Computed values

a mean-field microkinetic model on RPBE//rev-vdW-DF2 (worse than guessing on published processes) predicts that Rh thermal ALD process [RhCl(CO)2]2/H2O2 on Rh(111) (doses: 10 Pa for 2 s then 100 Pa for 10 s, with 5 s purges) (remark: this model missed its lab check; the model has no sink for the precursor's carbon, so any that stays limits growth; no growth of Rh; that may be false, as this functional puts deposition too far uphill) has a net Rh growth per cycle (100 °C) of 0.00 atoms/nm².